Calculated properties

LaNbO4 in I41/a, at 6 GPa / PBE / cell length a 5.361 angstrom / cell length c 11.46 angstrom / ρ_calc 5.967 g/cm³ / average distance from each atom to its closest neighbor 1.970 angstrom / smallest first-neighbour distance of lanthanum 2.474 angstrom / longest center-to-vertex distance in the La coordination polyhedron 2.481 angstrom [expt.: LaNbO4 (monoclinic, C2/c) at ambient pressure: density = 5.906 g/cm³ (powder, X-ray density, XRD unit cell)]
Pt2Ni2SiGe3 in Pm, #6 / PBEsol / cell length a 5.381 angstrom / b lattice parameter 3.565 angstrom / cell length c 5.984 angstrom / ρ_calc 10.90 g/cm³ / average distance from each atom to its closest neighbor 2.373 angstrom / angle between the a and c axes of the conventional cell 90.14 °
TaNbCo6 in P4/mmm, -2.4% biaxial strain in the (100) plane / LDA / atomic volume 11.0 A^3/atom
Ba2PbSnO6 in P4/mmm, #123, under uniaxial strain of +1.5% in the [100] direction / PBEsol / calculated E_gap 0.00 eV